With PBE+U, we obtain for the lithium manganese niobium oxide LiMnNbO<sub>4</sub> (space group P4<sub>3</sub>22, no. 95) an E<sub>f</sub> of -2.67 eV/atom.
With DFT (PBEsol), we obtain for MgH2SO5 (space group C2/c) an E<sub>f</sub> of -1.77 eV/atom. As measured, it has a formation enthalpy of -1610 kJ/mol, or -1.854 eV/atom (monoclinic, 298 K).